Relaxed structures from a DFT study of interstitial W at the perfect 60° dislocation in Si (Fd-3m)

They can include metastable forms and reference structures, such as a clean host or a free molecule. Learned potentials proposed many of the starting structures, and made any amorphous part.

The defect in the dipole's cell (Si576W, charge +1), relaxed in r2SCAN:
577
Lattice="18.2425 -18.9558 -1.0481 21.6862 18.9558 0.6063 0 0 15.3992" pbc="T T T"
Si 23.811 -0.401 -0.183
Si 25.956 0.438 -0.197
Si 17.616 -2.757 -0.064
Si 19.844 -16.192 0.017
Si 22.125 -15.397 0.026
Si 22.242 -5.926 0.049
Si 15.467 -3.595 0.004
Si 22.067 -3.561 -0.028
Si 24.265 -2.743 -0.004
Si 15.493 -15.432 0.066
Si 15.639 -13.081 0.138
Si 22.28 -13.029 0.074
Si 24.552 -12.267 0.112
Si 17.844 -12.249 0.09
Si 17.884 -9.89 0.108
Si 24.59 -9.873 0.107
Si 20.093 -9.086 0.082
Si 13.494 -6.835 0.145
Si 20.033 -6.723 0.05
Si 26.831 -6.646 0.114
Si 15.634 -5.948 0.085
Si 29.088 -3.302 0.112
Si 11.298 -3.18 0.141
Si 13.535 -9.152 0.176
Si 26.845 -9.071 0.163
Si 29.085 -5.752 0.17
Si 11.336 -9.882 0.347
Si 31.555 -2.63 0.26
Si 10.898 -0.931 0.331
Si 32.243 -0.328 0.401
Si 9.128 -6.146 0.482
Si 38.844 -0.418 0.533
Si 34.527 0.383 0.488
Si 6.914 -6.792 0.607
Si 9.146 -3.86 0.592
Si 34.963 2.719 0.73
Si 5.014 -2.748 0.765
Si 30.803 3.814 0.877
Si 33.019 6.77 0.887
Si 5.456 -0.411 0.975
Si 7.726 0.313 1.04
Si 1.185 0.419 0.985
Si 30.811 6.103 0.996
Si 29.056 0.895 1.145
Si 8.411 2.623 1.135
Si 28.598 9.858 1.142
Si 28.647 3.144 1.339
Si 10.847 3.297 1.342
Si 10.842 5.75 1.295
Si 26.439 6.81 1.339
Si 13.079 9.073 1.305
Si 26.397 9.129 1.311
Si 15.353 12.302 1.328
Si 17.672 5.922 1.432
Si 24.294 5.934 1.399
Si 13.093 6.646 1.356
Si 19.886 6.714 1.432
Si 19.834 9.079 1.401
Si 15.328 9.896 1.355
Si 22.048 9.878 1.378
Si 22.099 12.238 1.398
Si 17.646 13.005 1.405
Si 24.308 13.065 1.352
Si 24.486 15.416 1.432
Si 15.62 2.732 1.494
Si 22.305 2.75 1.545
Si 17.828 3.555 1.515
Si 24.459 3.581 1.479
Si 17.867 15.361 1.549
Si 20.147 16.195 1.483
Si 13.973 -0.451 1.673
Si 20.529 -0.408 1.726
Si 16.11 0.395 1.661
Si 22.708 0.407 1.733
Si 27.182 -0.297 1.75
Si 18.767 -15.396 1.948
Si 18.735 -3.566 1.881
Si 25.53 -3.498 1.933
Si 14.368 -2.803 1.921
Si 20.915 -2.758 1.872
Si 16.531 -16.233 1.973
Si 18.933 -13.036 2.005
Si 21.17 -12.236 1.998
Si 21.216 -9.868 2.006
Si 16.789 -9.098 2.037
Si 23.453 -9.078 2.021
Si 16.728 -6.744 2.011
Si 23.41 -6.699 1.982
Si 18.91 -5.927 1.966
Si 25.644 -5.882 2.016
Si 12.361 -3.911 2.045
Si 27.777 -2.612 1.98
Si 14.575 -12.265 2.069
Si 14.608 -9.929 2.097
Si 27.971 -9.914 2.107
Si 30.219 -6.609 2.123
Si 12.431 -6.193 2.122
Si 32.51 -5.867 2.229
Si 32.62 -3.483 2.24
Si 31.195 0.695 2.242
Si 10.234 -9.168 2.309
Si 10.227 -6.869 2.369
Si 34.966 -2.743 2.371
Si 35.509 -0.419 2.432
Si 37.783 0.386 2.457
Si 5.868 -5.972 2.556
Si 8.135 -2.952 2.553
Si 5.952 -3.645 2.66
Si 33.961 3.603 2.668
Si 10.854 -0.898 2.776
Si 31.757 2.921 2.754
Si 34.057 5.934 2.775
Si 2.218 -0.396 2.91
Si 4.501 0.407 2.942
Si 8.578 -0.67 2.96
Si 4.968 2.746 2.999
Si 29.72 6.809 2.973
Si 29.698 9.113 3.036
Si 7.31 3.47 3.062
Si 7.424 5.861 3.094
Si 27.552 6.034 3.245
Si 9.711 6.606 3.196
Si 11.958 9.913 3.214
Si 25.31 9.929 3.23
Si 12.152 2.631 3.321
Si 14.283 5.887 3.302
Si 16.514 6.711 3.339
Si 23.189 6.727 3.322
Si 16.469 9.096 3.296
Si 23.135 9.083 3.299
Si 18.715 9.865 3.324
Si 18.768 12.233 3.335
Si 25.347 12.255 3.265
Si 21.013 13.033 3.33
Si 25.56 2.791 3.42
Si 14.396 3.504 3.382
Si 21.173 3.562 3.449
Si 27.654 3.708 3.371
Si 21.002 5.922 3.365
Si 21.208 15.394 3.402
Si 23.453 16.223 3.378
Si 12.692 0.312 3.503
Si 18.987 2.756 3.462
Si 17.213 -0.418 3.627
Si 19.376 0.407 3.62
Si 23.919 -0.391 3.679
Si 26.09 0.482 3.68
Si 15.471 -3.601 3.848
Si 22.095 -3.553 3.809
Si 17.615 -2.763 3.79
Si 24.314 -2.74 3.83
Si 19.831 -16.194 3.863
Si 15.47 -15.433 3.903
Si 22.112 -15.393 3.872
Si 22.275 -13.026 3.921
Si 17.84 -12.252 3.937
Si 20.096 -9.084 3.928
Si 20.041 -6.719 3.894
Si 15.631 -5.957 3.939
Si 22.253 -5.921 3.892
Si 11.226 -2.999 3.854
Si 15.631 -13.079 3.975
Si 24.547 -12.263 3.958
Si 17.885 -9.891 3.955
Si 24.589 -9.871 3.954
Si 26.844 -9.071 4.012
Si 13.506 -6.879 4.049
Si 26.83 -6.646 3.964
Si 29.081 -5.757 4.023
Si 29.066 -3.309 3.969
Si 13.539 -9.189 4.054
Si 11.335 -9.918 4.2
Si 31.496 -2.641 4.175
Si 32.064 -0.31 4.197
Si 9.138 -6.101 4.32
Si 34.408 0.408 4.323
Si 6.927 -6.772 4.449
Si 9.146 -3.803 4.416
Si 38.817 -0.425 4.371
Si 5.027 -2.749 4.628
Si 34.928 2.73 4.563
Si 33.015 6.728 4.738
Si 1.147 0.42 4.82
Si 30.809 3.765 4.767
Si 5.556 -0.424 4.862
Si 30.801 6.063 4.864
Si 7.895 0.292 4.976
Si 8.443 2.63 4.994
Si 28.605 9.873 4.987
Si 10.849 5.755 5.148
Si 26.43 6.844 5.135
Si 26.397 9.156 5.131
Si 10.862 3.305 5.2
Si 24.296 5.939 5.242
Si 13.097 6.646 5.208
Si 13.082 9.072 5.161
Si 15.337 9.874 5.221
Si 22.044 9.881 5.23
Si 15.379 12.266 5.216
Si 24.308 13.062 5.213
Si 15.609 2.733 5.341
Si 28.724 2.962 5.328
Si 24.45 3.584 5.33
Si 17.665 5.925 5.282
Si 19.882 6.713 5.286
Si 19.829 9.08 5.254
Si 22.093 12.243 5.251
Si 17.656 13.022 5.262
Si 17.833 15.387 5.321
Si 24.483 15.417 5.291
Si 20.12 16.192 5.329
Si 22.298 2.754 5.385
Si 17.822 3.554 5.364
Si 13.841 -0.498 5.496
Si 16.006 0.383 5.496
Si 22.705 0.41 5.545
Si 20.539 -0.41 5.552
Si 18.738 -3.571 5.723
Si 20.916 -2.76 5.704
Si 27.241 -0.324 5.677
Si 16.513 -16.231 5.815
Si 18.756 -15.4 5.796
Si 21.166 -12.24 5.848
Si 23.405 -6.704 5.831
Si 18.917 -5.93 5.813
Si 12.288 -3.744 5.81
Si 25.524 -3.509 5.789
Si 14.371 -2.808 5.761
Si 18.926 -13.04 5.853
Si 14.592 -12.281 5.924
Si 21.212 -9.872 5.855
Si 16.794 -9.097 5.886
Si 23.45 -9.084 5.87
Si 16.735 -6.743 5.859
Si 12.383 -6.068 5.937
Si 25.639 -5.891 5.869
Si 27.777 -2.642 5.854
Si 14.624 -9.955 5.956
Si 27.97 -9.912 5.957
Si 30.215 -6.607 5.98
Si 10.239 -9.156 6.147
Si 32.505 -5.863 6.088
Si 32.612 -3.476 6.14
Si 10.219 -6.853 6.207
Si 34.958 -2.743 6.18
Si 35.467 -0.414 6.249
Si 31.382 0.632 6.225
Si 37.759 0.388 6.289
Si 5.887 -5.967 6.407
Si 8.2 -2.951 6.42
Si 29.099 0.859 6.408
Si 6.001 -3.637 6.512
Si 34.003 3.608 6.538
Si 31.817 2.914 6.635
Si 34.074 5.936 6.635
Si 2.189 -0.391 6.728
Si 4.456 0.418 6.745
Si 4.964 2.751 6.836
Si 29.714 6.821 6.823
Si 8.784 -0.727 6.914
Si 7.308 3.484 6.899
Si 7.422 5.87 6.937
Si 29.703 9.125 6.883
Si 9.71 6.611 7.044
Si 27.583 3.871 7.14
Si 27.505 6.154 7.063
Si 23.141 9.082 7.145
Si 11.957 9.914 7.067
Si 25.328 9.903 7.086
Si 25.366 12.241 7.115
Si 12.155 2.599 7.18
Si 14.393 3.492 7.236
Si 14.28 5.878 7.156
Si 21.011 5.918 7.214
Si 16.511 6.703 7.197
Si 23.198 6.728 7.17
Si 16.467 9.087 7.163
Si 18.71 9.865 7.179
Si 18.761 12.235 7.189
Si 21.004 13.033 7.186
Si 21.181 15.395 7.248
Si 23.426 16.228 7.221
Si 18.99 2.754 7.309
Si 25.558 2.787 7.257
Si 21.178 3.557 7.3
Si 17.213 -0.415 7.442
Si 12.756 0.285 7.425
Si 19.389 0.405 7.449
Si 23.806 -0.402 7.51
Si 25.949 0.438 7.502
Si 22.062 -3.564 7.646
Si 17.615 -2.758 7.632
Si 19.839 -16.192 7.708
Si 22.121 -15.398 7.721
Si 20.031 -6.725 7.744
Si 22.239 -5.929 7.739
Si 15.467 -3.597 7.703
Si 24.258 -2.746 7.655
Si 15.487 -15.437 7.771
Si 15.636 -13.086 7.836
Si 22.278 -13.03 7.77
Si 17.841 -12.252 7.788
Si 24.55 -12.269 7.809
Si 17.882 -9.893 7.805
Si 24.588 -9.875 7.805
Si 20.092 -9.088 7.778
Si 13.493 -6.839 7.844
Si 26.827 -6.65 7.816
Si 15.633 -5.951 7.783
Si 29.076 -3.305 7.844
Si 11.3 -3.18 7.841
Si 13.535 -9.157 7.874
Si 26.843 -9.074 7.864
Si 29.08 -5.757 7.883
Si 11.337 -9.894 8.045
Si 10.901 -0.931 8.029
Si 31.541 -2.639 8.105
Si 9.128 -6.146 8.18
Si 38.824 -0.412 8.209
Si 32.238 -0.339 8.158
Si 34.518 0.376 8.233
Si 6.915 -6.793 8.305
Si 9.148 -3.86 8.291
Si 34.956 2.713 8.432
Si 5.016 -2.748 8.45
Si 30.808 3.792 8.611
Si 33.021 6.755 8.581
Si 5.458 -0.411 8.662
Si 7.727 0.313 8.733
Si 1.173 0.421 8.67
Si 30.814 6.085 8.71
Si 8.411 2.623 8.83
Si 28.598 9.857 8.84
Si 29.058 0.87 8.855
Si 28.645 3.122 9.042
Si 10.847 3.295 9.039
Si 10.842 5.748 8.993
Si 26.44 6.808 9.037
Si 13.077 9.066 9.013
Si 26.398 9.127 9.009
Si 24.309 13.064 9.047
Si 17.672 5.921 9.131
Si 24.294 5.933 9.097
Si 13.092 6.641 9.057
Si 19.886 6.712 9.131
Si 19.834 9.077 9.099
Si 15.328 9.884 9.081
Si 22.048 9.876 9.075
Si 22.1 12.236 9.093
Si 15.352 12.286 9.093
Si 17.64 13.009 9.122
Si 17.825 15.376 9.126
Si 24.487 15.415 9.11
Si 15.621 2.731 9.194
Si 22.305 2.748 9.242
Si 17.829 3.554 9.214
Si 24.458 3.58 9.176
Si 20.121 16.202 9.192
Si 13.975 -0.453 9.373
Si 20.527 -0.41 9.422
Si 27.16 -0.302 9.449
Si 16.112 0.394 9.36
Si 22.705 0.405 9.43
Si 18.789 -15.38 9.648
Si 18.738 -3.567 9.574
Si 25.449 -3.518 9.601
Si 14.371 -2.804 9.622
Si 20.92 -2.759 9.56
Si 27.653 -2.64 9.639
Si 16.561 -16.203 9.674
Si 18.939 -13.025 9.703
Si 21.174 -12.234 9.696
Si 21.211 -9.869 9.703
Si 16.789 -9.099 9.735
Si 23.445 -9.087 9.718
Si 16.728 -6.745 9.709
Si 23.391 -6.71 9.676
Si 18.911 -5.928 9.663
Si 25.617 -5.901 9.71
Si 12.362 -3.911 9.746
Si 14.572 -12.268 9.767
Si 14.606 -9.93 9.795
Si 27.964 -9.924 9.808
Si 30.202 -6.619 9.837
Si 12.432 -6.193 9.821
Si 10.234 -9.17 10.005
Si 32.485 -5.833 9.978
Si 31.165 0.623 10.005
Si 10.227 -6.87 10.067
Si 35.16 -2.72 10.06
Si 35.653 -0.378 10.125
Si 32.481 -3.438 10.166
Si 8.133 -2.951 10.248
Si 37.871 0.423 10.174
Si 5.869 -5.968 10.252
Si 5.949 -3.642 10.352
Si 33.941 3.592 10.362
Si 10.853 -0.898 10.474
Si 31.749 2.861 10.486
Si 34.053 5.928 10.478
Si 2.23 -0.394 10.588
Si 4.509 0.408 10.63
Si 8.577 -0.668 10.656
Si 4.971 2.746 10.692
Si 29.717 6.813 10.674
Si 29.697 9.116 10.736
Si 7.312 3.467 10.757
Si 7.422 5.857 10.791
Si 27.551 6.032 10.943
Si 9.709 6.6 10.894
Si 11.951 9.906 10.918
Si 25.31 9.929 10.927
Si 12.151 2.63 11.02
Si 14.284 5.884 11.004
Si 16.517 6.701 11.043
Si 23.19 6.726 11.02
Si 16.475 9.082 11.007
Si 23.136 9.081 10.995
Si 18.719 9.861 11.023
Si 18.777 12.23 11.034
Si 25.348 12.257 10.961
Si 21.022 13.029 11.028
Si 25.554 2.791 11.12
Si 14.396 3.501 11.082
Si 21.174 3.56 11.148
Si 27.649 3.706 11.068
Si 21.004 5.919 11.063
Si 21.244 15.388 11.072
Si 23.478 16.223 11.059
Si 12.692 0.311 11.202
Si 18.989 2.753 11.161
Si 17.215 -0.419 11.328
Si 19.379 0.404 11.32
Si 23.91 -0.392 11.377
Si 26.08 0.482 11.381
Si 15.477 -3.601 11.548
Si 22.08 -3.554 11.509
Si 17.623 -2.764 11.49
Si 24.29 -2.743 11.529
Si 19.854 -16.185 11.56
Si 15.517 -15.393 11.61
Si 22.126 -15.394 11.571
Si 22.273 -13.032 11.62
Si 17.854 -12.237 11.638
Si 20.099 -9.081 11.628
Si 20.038 -6.717 11.594
Si 15.633 -5.957 11.639
Si 22.248 -5.922 11.592
Si 28.735 -3.458 11.625
Si 11.222 -2.999 11.554
Si 15.644 -13.048 11.678
Si 24.539 -12.28 11.657
Si 17.888 -9.881 11.655
Si 24.566 -9.897 11.654
Si 26.81 -9.115 11.712
Si 13.507 -6.878 11.749
Si 26.765 -6.715 11.663
Si 28.98 -5.847 11.718
Si 13.539 -9.188 11.753
Si 11.334 -9.915 11.898
Si 30.964 -2.764 11.864
Si 31.859 -0.623 11.909
Si 9.137 -6.099 12.018
W 34.131 -1.806 12.023
Si 6.925 -6.765 12.147
Si 9.14 -3.801 12.115
Si 38.908 -0.418 12.064
Si 34.631 0.548 12.058
Si 5.031 -2.748 12.324
Si 34.959 2.851 12.29
Si 33.01 6.732 12.437
Si 1.206 0.429 12.516
Si 30.796 3.767 12.463
Si 5.555 -0.422 12.559
Si 30.798 6.065 12.563
Si 7.894 0.292 12.675
Si 8.443 2.63 12.693
Si 28.601 9.881 12.684
Si 10.848 5.754 12.848
Si 26.428 6.847 12.832
Si 26.395 9.159 12.829
Si 10.862 3.304 12.899
Si 24.295 5.94 12.942
Si 13.097 6.646 12.908
Si 13.083 9.071 12.862
Si 15.341 9.874 12.922
Si 22.049 9.878 12.928
Si 22.102 12.24 12.948
Si 15.38 12.267 12.921
Si 24.314 13.063 12.911
Si 15.609 2.731 13.041
Si 28.712 2.965 13.028
Si 24.449 3.585 13.032
Si 17.669 5.917 12.983
Si 19.884 6.71 12.985
Si 19.834 9.077 12.952
Si 17.664 13.017 12.955
Si 18.034 15.363 13.014
Si 24.491 15.418 12.985
Si 20.25 16.202 13.021
Si 22.298 2.754 13.086
Si 17.825 3.548 13.065
Si 13.841 -0.499 13.196
Si 16.007 0.382 13.196
Si 22.706 0.41 13.249
Si 20.54 -0.41 13.256
Si 18.743 -3.569 13.43
Si 20.924 -2.759 13.416
Si 27.235 -0.329 13.371
Si 16.559 -16.198 13.519
Si 18.79 -15.383 13.496
Si 21.174 -12.235 13.549
Si 23.392 -6.709 13.536
Si 18.92 -5.928 13.516
Si 12.288 -3.742 13.509
Si 25.463 -3.518 13.511
Si 14.372 -2.808 13.46
Si 18.938 -13.027 13.555
Si 14.593 -12.273 13.629
Si 21.211 -9.869 13.557
Si 16.797 -9.094 13.588
Si 23.445 -9.088 13.572
Si 16.738 -6.739 13.561
Si 12.384 -6.067 13.636
Si 25.62 -5.901 13.574
Si 32.475 -3.357 13.562
Si 27.684 -2.663 13.571
Si 14.625 -9.948 13.658
Si 27.967 -9.916 13.656
Si 30.212 -6.598 13.662
Si 32.491 -5.777 13.733
Si 10.237 -9.152 13.845
Si 10.219 -6.849 13.906
Si 35.304 -2.704 13.921
Si 31.37 0.6 13.859
Si 35.672 -0.382 13.982
Si 37.891 0.426 13.982
Si 5.886 -5.964 14.108
Si 8.194 -2.951 14.122
Si 29.095 0.862 14.101
Si 5.994 -3.633 14.218
Si 31.811 2.89 14.307
Si 33.982 3.637 14.267
Si 34.069 5.96 14.341
Si 2.207 -0.39 14.44
Si 4.468 0.42 14.452
Si 4.97 2.752 14.54
Si 29.707 6.836 14.514
Si 8.778 -0.726 14.616
Si 7.312 3.483 14.602
Si 7.422 5.868 14.638
Si 29.7 9.136 14.578
Si 9.71 6.609 14.745
Si 27.576 3.879 14.837
Si 27.501 6.162 14.762
Si 23.142 9.084 14.847
Si 11.954 9.921 14.762
Si 25.328 9.905 14.787
Si 25.366 12.243 14.817
Si 12.153 2.599 14.88
Si 14.393 3.491 14.936
Si 14.28 5.877 14.855
Si 21.012 5.918 14.915
Si 16.513 6.698 14.894
Si 23.199 6.73 14.871
Si 16.473 9.079 14.855
Si 18.715 9.863 14.875
Si 18.771 12.232 14.881
Si 21.015 13.029 14.882
Si 23.459 16.229 14.928
Si 18.992 2.754 15.011
Si 25.557 2.787 14.959
Si 21.179 3.557 15.001
Si 21.231 15.387 14.958
Si 17.214 -0.414 15.144
Si 12.753 0.285 15.124
Si 19.39 0.405 15.152
